Calculated properties

AlN3ScY [Imm2], under biaxial strain of +3.6% in the (001) plane by PBEsol => volume 12 Å³ per atom
MoO6Re [P4/mmm] by PBE => energy of formation -1.8 eV per atom
B7N8Sc [Imm2] by optB88-vdW (remark: doubtful) => density of states within about 0.4 eV of the Fermi level 0.086 states/eV per atom
HfN4Sr2Ti [C2/m] by PBEsol => volume 13 Å³ per atom
CCo3Pb [Pm-3m] by PBEsol => computed band gap 0.0 eV
Mn5CdO8 [F222] by PBE+U => largest spin moment on one atom 4.570 μB
ordered Si0.5Ge0.5 [P-3m1], under biaxial strain of +4.5% in the (0001) plane by LDA => lowest optical phonon at the zone centre (negative if imaginary) 49.89 cm⁻¹
ThPtSn [F-43m] by PBEsol (remark: doubtful) => static permittivity 28
NbSe2Br2 [C2/m], +2.4% biaxial strain in the (001) plane by LDA => mean electron mass 0.52 electron masses
NiPS3 [C2/m], under biaxial strain of +0.5% in the (001) plane by r2SCAN => computed smallest direct gap 1.655 eV [experiment: unstrained NiPS3 (monoclinic, C2/m): optical gap = 1.6 eV]
YSc2In2N5 [R3m] by PBE => hole mass (harmonic mean over directions) 0.410 m_e
CInNb2 MAX phase by vdW-DF-cx => density of states within about 0.2 eV of the Fermi level 0.449 states/eV per atom
ordered Hf0.25Zr0.75O2 [Amm2], under biaxial strain of -1.5% in the (001) plane by PBEsol => hole mass (harmonic mean over directions) 1.196 m_e
NbS8VW2 [Pmm2], uniaxially strained by +1% along [100] by PBE => density of states within about 0.4 eV of the Fermi level 0.291 states/eV per atom, spin polarisation near the Fermi level -16.49 %
Ni3Cu3Sn2 [Pmm2], at 2 GPa by SCAN => density of states within about 0.2 eV of the Fermi level 0.513 states/eV per atom
Sc2S2Se [P-3m1] by PBE+D3(BJ) (remark: without LO-TO splitting) => top optical phonon 368 cm⁻¹
α-N4Si3, under biaxial strain of +0.5% in the (0001) plane by GFN1-xTB (tight binding) => mean electron mass 0.83 electron masses [experiment: N4Si3 (amorphous): electron mass = 0.5 m_e (film, approximate value)]
hexagonal La2O3 [P-3m1], uniaxially strained by +1% along [1-100] by PBE => energy relative to the unstrained cell 0.346 meV/atom, uniaxial stress, positive in tension 0.674 GPa
CdGeSe2 [I4/mcm] by rev-vdW-DF2 => energy of formation -0.1 eV per atom
Be3HgS2Se2 [Pmm2], +2% (010) biaxial strain, out-of-plane dimension fixed by PBEsol => computed smallest direct gap 1.478 eV
Bi4BrNO4 [C2/m], -4.5% [010] uniaxial strain, lateral dimensions fixed by PBEsol => energy relative to the unstrained cell 18.72 meV/atom, uniaxial stress, positive in tension -7.398 GPa
B1 AgF, under biaxial strain of +0.75% in the (001) plane by WC (remark: doubtful) => density of states within about 0.2 eV of the Fermi level 0.187 states/eV per atom
PbCd3Te4 [R3m] by LDA => energy of formation -0.3 eV per atom
In3Lu [Pm-3m], constrained to the LaIn3 lattice by PBE => longitudinal speed of sound in a polycrystal 2.433 km/s, transverse speed of sound in a polycrystal 1.272 km/s, elastic Debye temperature 140.2 K [experiment: unstrained In3Lu (AuCu3 type, Pm-3m): Debye temperature = 151 K (single crystal, Bloch-Grüneisen fit to resistivity)]